- orthorhombic AcCuMgS3 (Cmcm): HSEsol heat of formation -1.7 eV atom⁻¹